Calculated properties

[DFT-HSE06] zinc telluride (ZnTe), Sb_Te, in the q = -1 charge state: separation between the antimony atom and each of its 4 nearest zinc atoms = 2.56 Å, longitudinal force constant ΦL(Sb–Zn) for the 4 Zn atoms nearest to Sb = 5.9 eV/Å²